Computed values

HfPdBi (P6̄2m, no. 189) by r²SCAN => volume 20.8 Å³ per atom
Fr4Zn2Cd2SbAs3 (Imm2) by GGA-PBEsol => volume 34.5 Å³ per atom
Au4In4TeSe7 (Pm) by GAM => volume 33.6 Å³ per atom
Mn₄Al₄SiGe₃ (I4mm, no. 107) by GGA-PBEsol => volume 14.2 Å³ per atom
In₂Ga₂AlSb₅ (I4̄m2, no. 119) by HSE06 => volume 31.4 Å³ per atom
Au₂GaSn₂ (Cmc2₁, no. 36) by r²SCAN => volume 24.1 Å³ per atom
W₂S₃Te (C2/m, no. 12) by r²SCAN+D3(BJ) => volume 19.8 Å³ per atom
SnSiGe₂ (P3̄m1, no. 164) by GGA-PBEsol => volume 24.9 Å³ per atom
Nb₃AsP₂ (Fdd2, no. 43) by GGA-PBEsol => volume 16.1 Å³ per atom
Sr₂CaAu₂ (P4/mbm, no. 127) by MACE-MPA-0 (machine-learned potential) => volume 31.4 Å³ per atom
MoCoGe₄ (Pmc2₁, no. 26) by PET-OMat-S (machine-learned potential) => volume 15.3 Å³ per atom
GaSi₂GeC₃N (Pm, no. 6) by r²SCAN => volume 10.9 Å³ per atom